GAM predicts that a neutral vacancy on the N sublattice in Ti₂GeN (space group R3̄m) (28-atom simulation cell) has a mean density of states in a window of roughly ±0.4 eV centred on EF of 0.731 states/eV per atom.
r2SCAN+rVV10 predicts that a 2D slab of ordered GeS₀.₅Se₀.₅ (space group P2₁/c) (2-layer slab) has a conduction band minimum below the vacuum level of 3.5 eV.
optB86b-vdW predicts that the (100) surface plane of BaAgGaGe₂ (space group I4̄m2) (6.9 Å slab) has a mean density of states in a window of roughly ±0.2 eV centred on EF of 0.447 states/eV per atom.
hybrid DFT (HSE06) gives Ge incorporated on the As sublattice (next to 3 Au and 6 Ca) in CaAuAs (space group P31m) (1 out of 9) (remark: doubtful: it includes the strain energy of another functional's geometry) an energy of substitution of 1.2 eV.
PET-OMAD-S (machine-learned potential) gives the (010) surface of KNaC2 (space group Pnma) (8.2 Å film) a specific surface energy of 0.4 J/m2.
WC predicts that Sc₄ZrNi₅ (space group P4/mmm) has a mean density of states in a window of roughly ±0.2 eV centred on EF of 0.821 states/eV per atom.
PET-OMat-S (machine-learned potential) gives Zn₃CdHg₂S₆ (space group P1) a polycrystalline shear wave velocity of 2.057 km/s and a θD from the mean sound velocity of 240.7 K.
hybrid DFT (HSE06) predicts that Si incorporated on the Sn sublattice (site 2 of 2) in AgSn₂Sb₃ (space group Cc) (1 out of 12) has a mean density of states in a window of roughly ±0.4 eV centred on EF of 0.087 states/eV per atom.
DFT (LDA) predicts that Y3Pd2Zn (space group P-3m1) has a mean density of states in a window of roughly ±0.4 eV centred on EF of 0.694 states/eV per atom.
optB88-vdW predicts that the (110) surface of Ba3LaAg4 (space group P4/mmm) (5.6 Å film) (remark: doubtful: it includes the strain energy of another functional's geometry) has a specific surface energy of 0.7 J/m2.
HISS gives UIrSi3 (space group I4mm) a mean density of states in a window of roughly ±0.4 eV centred on EF of 0.260 states/eV per atom, a DOS spin polarization near EF of 16.73 % and a largest on-site spin moment of 2.511 μB.
DFT (LDA) predicts that As substituting for N (site 6 of 6) in Sc2In3GaN6 (space group Cm) (1 in 24) (remark: doubtful: it includes the strain energy of another functional's geometry) has an energy of substitution of 4.7 eV.